First-principles data

Tl2Hg3Se4 (Pnma) / r²SCAN+rVV10 / total magnetic moment per atom: 0.00 μB/atom
LiCo2AlO4 (Pmn21) / r²SCAN+U / total magnetic moment per atom: 0.00 μB/atom
Li6AlP3 (Imm2) / LAK / total magnetic moment per atom: 0.00 μB/atom
Tl11InI8 (P4) / DFT (PBE) / total magnetic moment per atom: 0.00 μB/atom
AlHS2 (Cmc21) / r²SCAN+rVV10 / total magnetic moment per atom: 0.00 μB/atom
MnOsO4 (P21/c) / r2SCAN meta-GGA / total magnetic moment per atom: 0.00 μB/atom
Tm2Ag5In (R-3m) / DFT (PBE) (remark: 4f moments left out) / total magnetic moment per atom: 0.00 μB/atom
Cu2SiH2S4 (Fmm2) / HSEsol / total magnetic moment per atom: 0.00 μB/atom
W2KrTe4 (P-3m1) / r2SCAN meta-GGA / total magnetic moment per atom: 0.00 μB/atom
VCl3 (Fddd) / DFT (PBE) / total magnetic moment per atom: 0.50 μB/atom
CaBe3F8 (C2) / HSE06 hybrid DFT / total magnetic moment per atom: 0.00 μB/atom
CoReO4 (Cmmm) / r²SCAN+U+rVV10 / total magnetic moment per atom: 0.00 μB/atom
ScPt2Sn2 (P-3m1) / r2SCAN meta-GGA / total magnetic moment per atom: 0.00 μB/atom
RbNaO (P4/nmm) / DFT (PBE) / total magnetic moment per atom: 0.00 μB/atom
η-Mo3Fe3N (Fd-3m) / r2SCAN meta-GGA / total magnetic moment per atom: 1.21 μB/atom
Li2TiTeO6 (R3) / r²SCANh / total magnetic moment per atom: 0.00 μB/atom
LiTl2CuS2 (P-4m2) / r2SCAN meta-GGA / total magnetic moment per atom: 0.00 μB/atom
BeSi2B2 (P-4m2) / r2SCAN meta-GGA / total magnetic moment per atom: 0.00 μB/atom
MnFePd3 (I41/amd) / r2SCAN meta-GGA / total magnetic moment per atom: 0.00 μB/atom
MnTcO3 (R-3) / HSE06 hybrid DFT / total magnetic moment per atom: 0.40 μB/atom
BaCuInP2 (I-4m2) / r²SCAN+rVV10 / total magnetic moment per atom: 0.00 μB/atom
TaNiSi (Pnma) / DFT (PBE) / total magnetic moment per atom: 0.00 μB/atom
MnGaF5 (C2/c) / r²SCAN+U+rVV10 / total magnetic moment per atom: 0.00 μB/atom
Y6Ir2Al (Immm) / DFT (PBE) / total magnetic moment per atom: 0.00 μB/atom